Calculations on tetragonal NiRbN2 (P4/mmm) with r2SCAN yield a bulk modulus K of 47 GPa.

With r²SCAN+rVV10, we obtain for orthorhombic TcVN4H4 (Pbcm) an atomic volume of 7.6 Å³ per atom.

With r2SCAN, we obtain for rhombohedral ordered GeTe0.5Se0.5 (R-3m) a formation energy of -0.06 eV atom⁻¹.

Calculations on a monoclinic Pd3Se4(103) slab (C2/m) with LDA yield a WF of 5.35 eV.

With r²SCAN+rVV10, we obtain for Ag3Au2Sb (P-62m) a calculated density of 12.71 g/cm3, a ΔE vs. competing phases of 84 meV atom⁻¹, a cohesive energy of 3.30 eV atom⁻¹ and a total DOS at the Fermi energy of 0.31 per eV per atom.

Calculations on orthorhombic ordered Hg0.5Zn0.5Te (Pna21) with phonons at Γ and the response to a field (r²SCAN) yield an ε_static as supplied to AMSET of 15.1 and an effective polar-mode energy Epo of 14 meV.

Calculations on an orthorhombic Zn2HgTe3(100) slab (Imm2) with r2SCAN yield a surface energy of 0.24 J/m².

Calculations on orthorhombic HgP2 (Pna21) (temperature: 300) with Boltzmann equation in r²SCAN+rVV10 yield a directionally averaged lattice thermal conductivity κL at room temperature from the r2SCAN phonon BTE of 2.12 W m-1 K-1, a 300 K lattice thermal conductivity (LTC) in the lowest-κ direction from r2SCAN Boltzmann transport calculations of 1.48 W m-1 K-1, a lattice thermal conductivity anisotropy ratio κ_max/κ_min at room temperature (BTE, r2SCAN) of 1.80, a r2SCAN Boltzmann-equation mean phonon linewidth relative to frequency at room temperature of 1.98 % and an off-diagonal fraction κOD/κL at room temperature (BTE, r2SCAN) of 2.87 %.

With r²SCAN+U, we obtain for orthorhombic Ta2NiO6 (Pbcn) a bulk modulus K of 201 GPa.

With r²SCAN+rVV10, we obtain for orthorhombic ordered Mg0.5Zn0.5GeAs2 (P2221) a magnetic moment of 0.00 μ_B/atom.

Calculations on tetragonal Si2BP (I-42d) with PBEsol, with HSE06's band energies yield a density-of-states-mass-weighted electron mobility of 470 cm² V⁻¹ s⁻¹ and a μe ∥ c in a uniaxial crystal of 160 cm² V⁻¹ s⁻¹.

Calculations on tetragonal BaTl2O4 (I4/m) with r²SCANh (remark: without LO-TO splitting) yield a highest phonon wavenumber at q = 0 (without LO–TO splitting) of 636 1/cm.

Calculations on NaTiO2 (Pmmn) with r2SCAN yield a calculated density of 4.05 g/cm3, a cohesive energy of 5.52 eV atom⁻¹ and a total DOS at the Fermi energy of 0.167 per eV per atom.

With r²SCAN+U, we obtain for rhombohedral NiMg4O5 (R-3m) a formation energy of -2.69 eV atom⁻¹.

With r²SCAN+rVV10, we obtain for a monoclinic As2Se3(010) slab an IP of 5.52 eV.

With HSE06, we obtain for rhombohedral MgSr2C6O6N6 (R-3) a formation energy of -1.23 eV atom⁻¹.

With r2SCAN, we obtain for trigonal ScTbSe2 (P-3m1) a bulk modulus K of 85 GPa.

Calculations on a rhombohedral AuLaO2(01-12) slab (R-3m) with r2SCAN yield a surface energy of 0.57 J/m².

Calculations on tetragonal AlSc4N4 (I4/mmm) with PBEsol yield a shear modulus of elasticity of 147 GPa and a tensile modulus of 351 GPa.

With r²SCAN+rVV10, we obtain for a cubic CuSb2(100) slab (Fm-3m) a WF of 4.27 eV.

With r2SCAN, we obtain for the (001) surface of scheelite-type BaMoO4 (I41/a) an IP of 7.14 eV.

With HSE06, we obtain for orthorhombic ZnCd2BeAs8 (C222) a calculated Eg of 1.40 eV.

With r²SCAN+rVV10, we obtain for orthorhombic Mo2V2O11 (Imm2) a calculated density of 4.24 g/cm3, a ΔE vs. competing phases of 37 meV atom⁻¹ and a cohesive energy of 5.80 eV atom⁻¹.

Calculations on tetragonal TaMg3O2N2 (P4/mmm) with r2SCAN yield a variation of reflectance R with polarisation at 633 nm of 72 points, an avg. imaginary dielectric constant from band-to-band transitions (800–2500 nm) of 1.0, a volume-normalized absorption cross-section of a small spherical particle in water, averaged over λ = 700–1350 nm of 33.7 μm² per μm³ and a volume-normalized absorption cross-section of a small spherical particle in water, averaged over λ = 400–700 nm of 18.8 μm² per μm³.

Calculations on LiDy2TaO6 (P21/c) with r²SCAN+rVV10 (remark: 4f moments left out) yield a magnetic moment of 0.00 μ_B/atom.

Calculations on a tetragonal AlTlGeSiO6(101) slab (I41/a) with r2SCAN yield a surface energy of 1.16 J/m².

With r2SCAN, we obtain for cubic GaLiRb2F6 (Fm-3m) a formation energy of -3.09 eV atom⁻¹.

With r²SCAN+rVV10, we obtain for orthorhombic B3ON2F (P212121) a magnetic moment of 0.00 μ_B/atom.

Calculations on tetragonal Ga2SiPo (I-42d) with r²SCAN+rVV10 yield a calculated density of 5.85 g/cm3, a ΔE vs. competing phases of 54 meV atom⁻¹ and a cohesive energy of 3.40 eV atom⁻¹.

Calculations on orthorhombic WTa2EuS6 (Amm2) with r2SCAN yield an atomic volume of 21.0 Å³ per atom.

Calculations on hexagonal Be15Pd2Li (P-6m2) with r2SCAN yield a bulk modulus K of 126 GPa.

Calculations on RuVO4 (P21/c) with r2SCAN yield a shear modulus of elasticity of 100 GPa and a tensile modulus of 260 GPa.